compound, space group, case, theory, remark, result
zinc-blende beryllium selenide, -, "(001) biaxial strain, ε = -0.5%", PET-OMat-S (machine-learned potential), -, strain energy 0.417 meV atom⁻¹; half-trace of the in-plane stress tensor (compression negative) -0.736 GPa
spinel CdIn2O4, Fd-3m, +1% uniaxial strain along [001], PET-OMat-S (machine-learned potential), -, strain energy 0.338 meV atom⁻¹; uniaxial stress (tension positive) 0.685 GPa
Cu2SnTe3, Imm2, "+3% biaxial strain in the (010) plane, other dimensions held", HSE06 hybrid DFT, -, strain energy 17.13 meV atom⁻¹; half-trace of the in-plane stress tensor (compression negative) 2.933 GPa
plutonium trichloride, "P6₃/m, no. 176", "(0001) biaxial strain, ε = +4.5%", PET-OMat-S (machine-learned potential), -, strain energy 8.848 meV atom⁻¹; half-trace of the in-plane stress tensor (compression negative) 0.914 GPa
Y₂Ni₂Te, "P6̄m2, no. 187", "(0001) biaxial strain, ε = +2%", SevenNet-0 (machine-learned potential), -, strain energy 6.494 meV atom⁻¹; half-trace of the in-plane stress tensor (compression negative) 2.273 GPa
ordered CdS₀.₂Te₀.₈, "I4̄, no. 82", [001]–[110] shear strain: +3.38%, r2SCAN meta-GGA, -, strain energy 2.448 meV atom⁻¹; shear stress σs 0.704 GPa
2H-tungsten ditelluride, -, "ε_[0001] = -1.6%, uniaxial", DFT-LDA, -, strain energy 1.085 meV atom⁻¹; uniaxial stress (tension positive) -0.934 GPa
metacinnabar (mercury sulfide), -, "ε_[001] = +1%, uniaxial", DFT (PBEsol), -, strain energy 0.139 meV atom⁻¹; uniaxial stress (tension positive) 0.225 GPa
wurtzite indium phosphide, "P6₃mc, no. 186", "ε_[112̄0] = -0.8%, uniaxial", MACE-MPA-0 (machine-learned potential), -, strain energy 0.396 meV atom⁻¹; uniaxial stress (tension positive) -0.596 GPa
Sr2Li2HfSe5, C2/m, -1.5% biaxial strain in the (001) plane, r2SCAN meta-GGA, -, strain energy 3.484 meV atom⁻¹; half-trace of the in-plane stress tensor (compression negative) -1.544 GPa
cubic double perovskite strontium aluminum niobate, -, "(110) biaxial strain, ε = -1%", DFT (PBEsol), -, strain energy 2.798 meV atom⁻¹; half-trace of the in-plane stress tensor (compression negative) -3.894 GPa
lithium peroxide, "P4₂/mnm, no. 136", "ε_[100] = -1.6%, uniaxial", DFT (PBEsol), -, strain energy -0.014 meV atom⁻¹; uniaxial stress (tension positive) 0.030 GPa
Ti, P6/mmm, -2.4% uniaxial strain along [1-100], PET-MAD-S 1.6 (machine-learned potential), -, strain energy 4.376 meV atom⁻¹; uniaxial stress (tension positive) -3.436 GPa
Al2B6N5P3, P3m1, "-4.5% biaxial strain in the (0001) plane, other dimensions held", DFT (PBEsol), -, strain energy 62.95 meV atom⁻¹; half-trace of the in-plane stress tensor (compression negative) -24.94 GPa
Sr2IrCd, Cm, +0.75% biaxial strain in the (001) plane, MACE-MPA-0 (machine-learned potential), -, strain energy 1.088 meV atom⁻¹; half-trace of the in-plane stress tensor (compression negative) 0.631 GPa
Al₃PAs₂, "P3m1, no. 156", "ε_[11̄00] = +1%, uniaxial", r²SCAN-L, -, strain energy 0.712 meV atom⁻¹; uniaxial stress (tension positive) 1.174 GPa
Al2NP, R3m, -2.4% biaxial strain in the (0001) plane, DFT-LDA, -, strain energy 12.39 meV atom⁻¹; half-trace of the in-plane stress tensor (compression negative) -5.340 GPa
ordered CuS₀.₂₅Se₀.₂₅Te₀.₅, "P3m1, no. 156", "(101̄0) biaxial strain, ε = +3%", MACE-MPA-0 (machine-learned potential), -, strain energy 6.999 meV atom⁻¹; half-trace of the in-plane stress tensor (compression negative) 1.681 GPa
ordered Mg₀.₄Zn₀.₆S₀.₈Te₀.₂, "R3m, no. 160", "(0001) biaxial strain, ε = +0.75%", r²SCAN+rVV10+SOC, -, strain energy 0.955 meV atom⁻¹; half-trace of the in-plane stress tensor (compression negative) 0.898 GPa
B2 nickel monoaluminide, "Pm3̄m, no. 221", "ε_[110] = +2%, uniaxial", EAM (force field), -, strain energy 2.311 meV atom⁻¹; uniaxial stress (tension positive) 3.334 GPa
BaLaAgS3, Cmcm, "+3% uniaxial strain along [001], other dimensions held", DFT (PBEsol), -, strain energy 5.862 meV atom⁻¹; uniaxial stress (tension positive) 2.384 GPa
Y2Sc2AlN5, R3m, "+2% uniaxial strain along [1-100], other dimensions held", DFT (PBEsol), -, strain energy 5.105 meV atom⁻¹; uniaxial stress (tension positive) 6.779 GPa
InGaBAlP₄, "Pm, no. 6", "ε_[001] = -1.2%, uniaxial", r2SCAN meta-GGA, -, strain energy 1.380 meV atom⁻¹; uniaxial stress (tension positive) -1.896 GPa
Na₃Ag₂AuF₆, "C2/m, no. 12", "(001) biaxial strain, ε = +0.8%", DFT (PBEsol), -, strain energy 0.278 meV atom⁻¹; half-trace of the in-plane stress tensor (compression negative) 0.369 GPa
Sc₂InN₃, "P3̄m1, no. 164", "ε_[0001] = -0.5%, uniaxial", r2SCAN meta-GGA, -, strain energy 0.387 meV atom⁻¹; uniaxial stress (tension positive) -1.808 GPa
ordered K₀.₅Rb₁.₅PtH₂, "P4̄m2, no. 115", "ε_[100] = -2.4%, uniaxial", DFT (PBEsol), -, strain energy 1.337 meV atom⁻¹; uniaxial stress (tension positive) -0.704 GPa
Al₂BP₃, "I4̄m2, no. 119", [001]–[110] shear strain: +6.75%, DFT (PBEsol), -, strain energy 16.86 meV atom⁻¹; shear stress σs 4.654 GPa
NiAs-type magnesium telluride, -, [11̄00]–[112̄0] shear strain: +1.5%, DFT-LDA, -, strain energy 0.412 meV atom⁻¹; shear stress σs 0.352 GPa
boron monoselenide, "R3̄m, no. 166", "(0001) biaxial strain, ε = +1%", rev-vdW-DF2, -, strain energy 2.627 meV atom⁻¹; half-trace of the in-plane stress tensor (compression negative) 2.581 GPa
nitrogen, "C2/c, no. 15", "ε_[001] = -1%, uniaxial", PET-OMAD-S+D3(BJ) (machine-learned potential), doubtful: it relaxed to a cell whose proportions differ from the given one's by over 8%, strain energy -0.081 meV atom⁻¹; uniaxial stress (tension positive) -0.008 GPa
TiNBr, R-3m, -1% uniaxial strain along [11-20], rVV10, -, strain energy 0.663 meV atom⁻¹; uniaxial stress (tension positive) -1.293 GPa
chalcopyrite CuAlS2, I-42d, "+3% biaxial strain in the (110) plane, other dimensions held", PET-OMAD-S (machine-learned potential), -, strain energy 19.28 meV atom⁻¹; half-trace of the in-plane stress tensor (compression negative) 5.334 GPa